Calculated properties

PBE0-D3(BJ) gives the gas-phase reaction InMe2(OtBu) → InMe2(OH) + Me2C=CH2 (remark: not checked against measurements) a reaction enthalpy at 298 K of 63.3 kJ/mol and a reaction entropy at 298 K and 1 bar of 183 J/(mol K). ωB97M-V//ωB97X-D3(BJ) gives the gas-phase silylation Ir(Me-amd)(CO)2 + SiH4 → Ir(SiH3)(CO)2 + HMe-amd (HMe-amd: N,N'-dimethylacetamidine, Me-amd: N,N'-dimethylacetamidinate) (remark: not checked against measurements) a transition-state enthalpy at 298 K (relative to the separated reactants, singlet path, step 1 of 2) of 39.0 kJ/mol. scalar-relativistic r²SCAN gives the boron–argon neutral-atom pair in isolation (lowest electronic state found, relative to the separated-atom limit) (remark: not checked against measurements) an interaction energy (2.2 Å apart) of 0.420 eV, an interaction energy (2.4 Å apart) of 0.211 eV, an interaction energy (2.6 Å apart) of 0.095 eV, an interaction energy (2.8 Å apart) of 0.034 eV and an interaction energy (3 Å apart) of 0.005 eV. r²SCAN+rVV10 predicts that a free-standing (001) film of 4 cation layers cut from polar orthorhombic (Pca21) ZrO2 (polar axis c, with 1 × (F⁻ added on the positive face and O replaced by F on the negative face) per 27 Å² cell) (remark: not checked against measurements) has a mean bond length of F bound to 2 cations (at the polarization's positive face) of 2.26 Å, a mean Bader charge of F bound to 2 cations (at the polarization's positive face) of -0.79 e, a mean bond length of O bound to 2 cations (at the polarization's positive face) of 2.02 Å, a mean Bader charge of O bound to 2 cations (at the polarization's positive face) of -1.28 e, a mean bond length of O bound to 3 cations (at the polarization's positive face) of 2.17 Å and a mean Bader charge of O bound to 3 cations (at the polarization's positive face) of -1.26 e. HSE06 on r²SCAN geometries gives an O atom (neighbours Zn at 1.90 Å (which has 2 O), Zn at 2.08 Å (4 O), Zn at 2.12 Å (4 O), Zn at 2.18 Å (4 O), Zn at 2.23 Å (5 O); 3.05 Å from the defect) at an O vacancy (charge +1; the missing O was bonded to 1 Ga and 3 Zn; nearest metals Zn at 1.7 Å, Zn at 2.0 Å, Zn at 2.6 Å, Ga at 2.7 Å and Ga at 3.4 Å) in amorphous In-Ga-Zn oxide (In:Ga:Zn = 1:3:6) (remark: a learned potential made the glass; this form is never the stable one in HSE06) a net s spin on the atom (in its PAW sphere) of 0.006 electrons and a net p spin on the atom (in its PAW sphere) of 0.051 electrons. r²SCAN on r²SCAN+rVV10 geometries gives the reaction Si-N + H2O → Si-OH + H-N of one molecule with one Si-N bond in hydrogenated amorphous SiCN with 21 atomic percent hydrogen (simulated as Si$_{46}$N$_{32}$C$_{26}$H$_{28}$) (one 1.84 Å Si-N bond singled out for a low TS, attacked Si center bearing 1 N and 3 C, outgoing N attached to 3 Si with its other bonds 84° and 132° from the one that breaks) (remark: not checked against measurements; the glass is a bond-switching model; this glass's gap and easiest reactions may be those of defects) an energy of the molecule beside the bond before it reacts (relative to the free gas and the empty glass) of -0.24 eV. RPBE//rev-vdW-DF2 gives SiH$_3$CH$_2$CHCH$_2$* → CH$_2$CHCH$_2$* + SiH$_3$* on Ni/Si-terminated NiSi(111) (remark: not checked against measurements) a reaction energy (each species adsorbed separately) of -0.92 eV. rev-vdW-DF2 gives the reaction NH3* + O* → NH2* + OH* on Mo(111) (remark: this method missed its lab check) an activation barrier from the separately adsorbed reactants of 0.30 eV. LDA on r²SCAN+rVV10 geometries predicts that a free-standing (111) film of 8 cation layers cut from polar orthorhombic (Pca21) HfO2 (polar axis c, with 4 H2O taken up on each face per 45 Å² cell) (remark: not checked against measurements) has an energy of the crystal that it was cut from relative to the bulk monoclinic (P21/c) phase of 48.6 meV per cation. ωB97M-V/SMD//B3LYP-D4 gives the acid hydrolysis of the Si-N bond in the silicon oxynitride cluster model Si(OSiH$_3$)(NH$_2$)$_2$-NHSiH$_3$ by aqueous H$_3$O⁺ (3 extra explicit H2O, [etchant] = 1 M, associative pathway) (remark: this method missed its lab check) an electronic energy of the product complex relative to the separated reactants of -187.8 kJ/mol. HISS predicts that interstitial O in loosely packed, low-density amorphous InGaZnO$_4$ (5.24 g/cm³) (site with a peroxide configuration at q = 0, one O bonded to two In (2.18, 2.21 Å), the other to Ga (1.96 Å) and In (2.22 Å), E$_F$ at the CBM, referenced to ½O$_2$) (remark: a learned potential made the glass; not checked against measurements, and a related check on crystals missed; one site in one model) has a formation energy (charge 0) of 0.53 eV and a formation energy (charge -2) of -2.88 eV. ωB97X-D3(BJ) gives gaseous Mn(OH) (name: hydroxomanganese) a Hirshfeld charge on the Mn atom of 0.32 e, a Hirshfeld charge on the hydroxo ligand of -0.32 e, a Hirshfeld spin population on the Mn atom of 5.80 and a Hirshfeld spin population on the hydroxo ligand of 0.20.